| formula | symmetry | case | functional | remark | result |
|---|---|---|---|---|---|
| WO3 | P6 | temperature: 300 | Boltzmann equation in r²SCAN+U | - | κl,avg (300 K, phonon BTE, r2SCAN+U) 5.00 W/m-K; lattice thermal conductivity κl along the lowest-conductivity direction, calculated with r²SCAN+U at 300 K 2.79 W/m-K; κL,max/κL,min (r2SCAN+U, 300 K) 3.4; r2SCAN+U average phonon linewidth-to-frequency ratio at 300 K 1.9 %; coherence fraction κC/κL at 300 K (r2SCAN+U, BTE) 16.41 % |
| NaCuO2 | C2/m, #12 | temperature: 300 | Boltzmann equation in r²SCAN+U | - | κl,avg (300 K, phonon BTE, r2SCAN+U) 18.93 W/m-K; lattice thermal conductivity κl along the lowest-conductivity direction, calculated with r²SCAN+U at 300 K 5.86 W/m-K; κL,max/κL,min (r2SCAN+U, 300 K) 7; r2SCAN+U average phonon linewidth-to-frequency ratio at 300 K 1.8 %; coherence fraction κC/κL at 300 K (r2SCAN+U, BTE) 1.11 % |
| delafossite CuInO2 | - | temperature: 300, grain: 50 | Boltzmann equation in r²SCAN+U | - | κl,avg (300 K, phonon BTE, r2SCAN+U) 30.43 W/m-K; smallest principal value of the lattice thermal conductivity tensor at 300 K from the Boltzmann transport equation with r²SCAN+U 26.51 W/m-K; κL,max/κL,min at 300 K from the r²SCAN+U phonon BTE 1.44; mean fractional linewidth ⟨Γ/ω⟩ at T = 300 K from the r2SCAN+U phonon Boltzmann equation 1.10 %; coherence fraction κC/κL at 300 K (r2SCAN+U, BTE) 0.35 %; average κ_lat (r2SCAN+U, 300 K, grain size 50 nm) 10.6 W/m-K |
| NiSiO3 | R-3, #148 | temperature: 300, grain: 20 | Boltzmann equation in r²SCAN+U | without scattering by spins | κl,avg (300 K, phonon BTE, r2SCAN+U) 23.34 W/m-K; smallest principal value of the lattice thermal conductivity tensor at 300 K from the Boltzmann transport equation with r²SCAN+U 21.43 W/m-K; κL,max/κL,min at 300 K from the r²SCAN+U phonon BTE 1.13; average κ_lat (r2SCAN+U, 300 K, grain size 20 nm) 7.5 W/m-K |
| FeOF | P-6m2 | temperature: 300, grain: 50 | Boltzmann equation in r²SCAN+U | without scattering by spins | κl,avg (300 K, phonon BTE, r2SCAN+U) 19.32 W/m-K; smallest principal value of the lattice thermal conductivity tensor at 300 K from the Boltzmann transport equation with r²SCAN+U 14.66 W/m-K; κL,max/κL,min at 300 K from the r²SCAN+U phonon BTE 1.95; average κ_lat (r2SCAN+U, 300 K, grain size 50 nm) 11.7 W/m-K |
| KCuO2 | Pmmm, #47 | temperature: 300 | Boltzmann equation in r²SCAN+U | - | κl,avg (300 K, phonon BTE, r2SCAN+U) 13.09 W/m-K; lattice thermal conductivity κl along the lowest-conductivity direction, calculated with r²SCAN+U at 300 K 3.59 W/m-K; κL,max/κL,min (r2SCAN+U, 300 K) 8.5; r2SCAN+U average phonon linewidth-to-frequency ratio at 300 K 2.2 %; coherence fraction κC/κL at 300 K (r2SCAN+U, BTE) 1.89 % |
| SrNiCo2O6 | Cmcm | temperature: 300 | Boltzmann equation in r²SCAN+U | - | κl,avg (300 K, phonon BTE, r2SCAN+U) 35.80 W/m-K; lattice thermal conductivity κl along the lowest-conductivity direction, calculated with r²SCAN+U at 300 K 7.49 W/m-K; κL,max/κL,min (r2SCAN+U, 300 K) 7.2; r2SCAN+U average phonon linewidth-to-frequency ratio at 300 K 0.4 %; coherence fraction κC/κL at 300 K (r2SCAN+U, BTE) 1.20 % |
| Ni2O3 | C2/m | temperature: 300 | Boltzmann equation in r²SCAN+U | without scattering by spins | κl,avg (300 K, phonon BTE, r2SCAN+U) 24.67 W/m-K; lattice thermal conductivity κl along the lowest-conductivity direction, calculated with r²SCAN+U at 300 K 8.18 W/m-K; κL,max/κL,min (r2SCAN+U, 300 K) 5.3 |
| NbMoF8 | Cmmm, #65 | temperature: 300 | Boltzmann equation in r²SCAN+U+rVV10 | without scattering by spins | κl,avg (300 K, phonon BTE, r2SCAN+U) 4.08 W/m-K; lattice thermal conductivity κl along the lowest-conductivity direction at 300 K, calculated using r²SCAN+U with a dispersion correction 1.73 W/m-K; κL,max/κL,min at 300 K from the r²SCAN+U phonon BTE 3.07 |
| magnesiochromite (MgCr2O4) | - | temperature: 300 | Boltzmann equation in r²SCAN+U | without scattering by spins | κl,avg (300 K, phonon BTE, r2SCAN+U) 58.14 W/m-K; lattice thermal conductivity κl along the lowest-conductivity direction, calculated with r²SCAN+U at 300 K 58.1 W/m-K; κL,max/κL,min at 300 K from the r²SCAN+U phonon BTE 1.00 |
| langbeinite-type Cs2Ni2Mo3O12 | - | temperature: 300 | Boltzmann equation in r²SCAN+U | without scattering by spins | κl,avg (300 K, phonon BTE, r2SCAN+U) 0.91 W/m-K; smallest principal value of the lattice thermal conductivity tensor at 300 K from the Boltzmann transport equation with r²SCAN+U 0.91 W/m-K; κL,max/κL,min at 300 K from the r²SCAN+U phonon BTE 1.00 |
| Ca2AgNi2V3O12 | I4_1/acd, #142 | temperature: 300 | Boltzmann equation in r²SCAN+U | without scattering by spins | κl,avg (300 K, phonon BTE, r2SCAN+U) 2.39 W/m-K; smallest principal value of the lattice thermal conductivity tensor at 300 K from the Boltzmann transport equation with r²SCAN+U 2.26 W/m-K; κL,max/κL,min at 300 K from the r²SCAN+U phonon BTE 1.09 |
| MoF3 | R32 | temperature: 300 | Boltzmann equation in r²SCAN+U | without scattering by spins | κl,avg (300 K, phonon BTE, r2SCAN+U) 4.72 W/m-K; lattice thermal conductivity κl along the lowest-conductivity direction, calculated with r²SCAN+U at 300 K 3.23 W/m-K; κL,max/κL,min (r2SCAN+U, 300 K) 2.4 |
| HgNiO2 | R-3m, #166 | temperature: 300 | Boltzmann equation in r²SCAN+U | without scattering by spins | κl,avg (300 K, phonon BTE, r2SCAN+U) 21.42 W/m-K; lattice thermal conductivity κl along the lowest-conductivity direction, calculated with r²SCAN+U at 300 K 17.28 W/m-K; κL,max/κL,min (r2SCAN+U, 300 K) 1.7 |
| KV3Si2O9 | P6_3/mmc, #194 | temperature: 300 | Boltzmann equation in r²SCAN+U | without scattering by spins | κl,avg (300 K, phonon BTE, r2SCAN+U) 8.95 W/m-K; lattice thermal conductivity κl along the lowest-conductivity direction, calculated with r²SCAN+U at 300 K 7.55 W/m-K; κL,max/κL,min (r2SCAN+U, 300 K) 1.3 |
| FeGeO3F | Amm2, #38 | temperature: 300, grain: 20 | Boltzmann equation in r²SCAN+U | without scattering by spins | κl,avg (300 K, phonon BTE, r2SCAN+U) 11.66 W/m-K; smallest principal value of the lattice thermal conductivity tensor at 300 K from the Boltzmann transport equation with r²SCAN+U 5.35 W/m-K; κL,max/κL,min at 300 K from the r²SCAN+U phonon BTE 3.27; average κ_lat (r2SCAN+U, 300 K, grain size 20 nm) 6.0 W/m-K |
| Fe2VF6 | P4_2/mnm, #136 | temperature: 300, grain: 50 | Boltzmann equation in r²SCAN+U | without scattering by spins | κl,avg (300 K, phonon BTE, r2SCAN+U) 8.92 W/m-K; smallest principal value of the lattice thermal conductivity tensor at 300 K from the Boltzmann transport equation with r²SCAN+U 7.78 W/m-K; κL,max/κL,min at 300 K from the r²SCAN+U phonon BTE 1.44; average κ_lat (r2SCAN+U, 300 K, grain size 50 nm) 5.7 W/m-K |
| Cu3MoO6 | Pa-3, #205 | temperature: 300 | Boltzmann equation in r²SCAN+U | without scattering by spins | κl,avg (300 K, phonon BTE, r2SCAN+U) 1.56 W/m-K; smallest principal value of the lattice thermal conductivity tensor at 300 K from the Boltzmann transport equation with r²SCAN+U 1.56 W/m-K; κL,max/κL,min at 300 K from the r²SCAN+U phonon BTE 1.00 |
| CrPO4 | Cmmm | temperature: 300, grain: 20 | Boltzmann equation in r²SCAN+U | without scattering by spins | κl,avg (300 K, phonon BTE, r2SCAN+U) 50.40 W/m-K; smallest principal value of the lattice thermal conductivity tensor at 300 K from the Boltzmann transport equation with r²SCAN+U 28.99 W/m-K; κL,max/κL,min at 300 K from the r²SCAN+U phonon BTE 2.12; average κ_lat (r2SCAN+U, 300 K, grain size 20 nm) 15.6 W/m-K |
| V6Si4O17 | P1, #1 | temperature: 300 | Boltzmann equation in r²SCAN+U | without scattering by spins | κl,avg (300 K, phonon BTE, r2SCAN+U) 7.32 W/m-K; lattice thermal conductivity κl along the lowest-conductivity direction, calculated with r²SCAN+U at 300 K 3.22 W/m-K; κL,max/κL,min (r2SCAN+U, 300 K) 3.2 |
| BaCu2O2 | I4_1/amd, #141 | temperature: 300 | Boltzmann equation in r²SCAN+U | - | κl,avg (300 K, phonon BTE, r2SCAN+U) 2.97 W/m-K; smallest principal value of the lattice thermal conductivity tensor at 300 K from the Boltzmann transport equation with r²SCAN+U 2.49 W/m-K; κL,max/κL,min at 300 K from the r²SCAN+U phonon BTE 1.29; mean fractional linewidth ⟨Γ/ω⟩ at T = 300 K from the r2SCAN+U phonon Boltzmann equation 4.09 %; coherence fraction κC/κL at 300 K (r2SCAN+U, BTE) 9.56 % |